| compound | symmetry | theory | remark | density of states within about 0.4 eV of the Fermi level [states/eV per atom] | spin polarisation near the Fermi level [%] | largest spin moment on one atom [μB] |
|---|---|---|---|---|---|---|
| tetragonal VMnIr₂ | P4/mmm, #123 | r2SCAN+rVV10 | doubtful | 0.812 | -37.04 | 3.206 |